formula & case & functional & remark & log K for binding at 25 °C \\
\hline
ligand exchange reaction [ScF$_2$(H$_2$O)$_4$]⁺ + F⁻ → [ScF$_3$(H$_2$O)$_3$] + H$_2$O in water & - & r²SCAN-D4/SMD//B3LYP-D4 with no outer waters & the same calculation in ωB97M-V/SMD missed its lab check; the method's mean absolute error on like measurements is 8.8 log units & 20.3 \\
reaction [Al(H$_2$O)$_6$]³⁺ + H$_2$NSO$_3$⁻ ⇌ [Al(H$_2$NSO$_3$)(H$_2$O)$_5$]²⁺ + H$_2$O in aqueous solution & ligand, in any protonation state: sulfamate & ωB97M-V/C-PCM//B3LYP-D4 with no outer waters & the same calculation in ωB97M-V/SMD missed its lab check & 10.8 \\